Calculated properties

| Compound | Space group | Case | Functional | Remark | Result |
|---|---|---|---|---|---|
| interstitial O near the a-SiO2/a-InGaZnO4 interface in structure model 2 | - | 6.3 Å into the amorphous InGaZnO4 from interface 2, bonded to 1 Ga + 1 In + 1 Zn at charge +2, bonded to 1 Ga + 1 In + 1 Zn at charge -2 | TASK | one site in one model; the glass itself may hold the carrier; the defect moves or rebonds away from this site; the same calculation in HSE06 missed its lab check | transition level above valence band of amorphous InGaZnO4 (+1/0) 0.10 eV |
| bare (101) surface of anatase TiO2 | - | C atom (bonded to O and 2 C) of intact adsorbed hexafluoroacetylacetone (enol), θ = 0.86 nm⁻² | r²SCAN ΔSCF on r²SCAN+rVV10 geometries | its lab check passed, but had no case like this; at best metastable, as a reacted form is lower | core-level C 1s binding energy (from the vacuum level of the adsorbate-free surface, calibrated to one measured line) 291.96 eV |
| amorphous In-Ga-O with In:Ga = 1:5 | - | O atom (bonded to 1 In and 2 Ga; 2.37 Å from the defect) at interstitial H (charge +1; as a hydroxyl; nearest metals Ga at 2.5 Å, In at 2.6 Å, Ga at 2.6 Å, Ga at 2.7 Å and In at 2.8 Å) | HSE06 on r²SCAN geometries | such values missed their lab check; a learned potential made the glass | quadrupole coupling C_Q of ¹⁷O 4.92 MHz |
| amorphous In-Ga-Zn oxide (In:Ga:Zn = 3:2:1) | - | In atom (neighbours O at 2.13, 2.13, 2.14, 2.16, 2.17 and 2.35 Å; nearest metal Ga at 2.98 Å; 2.5 Å from the defect) at interstitial H (charge +1; as a hydroxyl; nearest metals In at 2.5 Å, In at 2.5 Å, In at 2.6 Å, In at 3.1 Å and Ga at 3.3 Å) | r²SCAN ΔSCF | not checked against measurements; a learned potential made the glass; without the cell's charged background, about 0.2 eV higher per unit of positive charge | core-level In 3d binding-energy shift (relative to its element's mean in the defect-free film) 0.02 eV |
| gaseous Al(tBu) | - | name: (tert-butyl)aluminium | binary-encounter-Bethe (BEB) theory on G0W0 levels//ωB97X-D3(BJ) | not checked against measurements | electron-impact ionization rate coefficient (Maxwellian electrons, kT = 2 eV) 1.1e-15 m³/s; electron-impact ionization rate coefficient (Maxwellian electrons, kT = 3 eV) 6e-15 m³/s; electron-impact ionization rate coefficient (Maxwellian electrons, kT = 5 eV) 3e-14 m³/s; electron-impact ionization rate coefficient (Maxwellian electrons, kT = 10 eV) 1.3e-13 m³/s |
| HfZrO4 | Pc | N on O's site next to Y on Zr's site, an ordered alloy, in its lowest form at each charge | DD-r²SCAN | the supercell may bias an open shell's anisotropy; not checked against measurements | slope of the formation energy with tensile biaxial strain in the (001) plane (charge +1, Fermi level at the valence band top) -200 meV/%; slope of the formation energy with tensile strain under uniaxial stress along [100] (charge +1, Fermi level at the valence band top) -12 meV/% |
| gaseous PtCl2(CO)2 | - | name: dicarbonyldichloroplatinum | binary-encounter-Bethe (BEB) theory on G0W0 levels//ωB97X-D3(BJ) | not checked against measurements | total electron-impact ionization cross section at 100 eV 18.2 Å²; total electron-impact ionization cross section at 200 eV 14.8 Å²; total electron-impact ionization cross section at 500 eV 8.85 Å²; total electron-impact ionization cross section at 1000 eV 5.41 Å² |
| bixbyite In2O3 | Ia-3 | C on O's site next to Mo on In's site, charge +1, on the In site with 6 O at 2.13 to 2.23 Å, atom: O with 1 Mo at 1.95 Å and 3 In at 2.26 to 2.38 Å, 2.0 Å from the defect | HSE06 ΔSCF on r²SCAN geometries | such values missed their lab check | core-level O 1s binding-energy shift (relative to the perfect crystal) 0.78 eV |